{"formula": "C8H6N2O4", "sg": "No. 20", "xc": "r2SCAN+rVV10", "average atomic basin volume of carbon from Bader analysis [Å^3]": 9.0, "average atomic basin volume of hydrogen from Bader analysis [Å^3]": 4.7, "average atomic basin volume of oxygen from Bader analysis [Å^3]": 16.1, "average atomic basin volume of nitrogen from Bader analysis [Å^3]": 9.7}
{"formula": "CoUSiC", "sg": "No. 129", "xc": "r²SCAN", "average atomic basin volume of uranium from Bader analysis [Å^3]": 18.0, "average atomic basin volume of cobalt from Bader analysis [Å^3]": 13.1, "average atomic basin volume of silicon from Bader analysis [Å^3]": 9.9, "average atomic basin volume of carbon from Bader analysis [Å^3]": 14.0}